Simulation summary

At the hybrid DFT (HSE06) level, Mo replacing Pd (Mo$_\text{Pd}$) in Pd$_{2}$B (palladium boride) (Pnnm) (sublattice concentration 1/16) shows a substitution energy of 2.08 eV.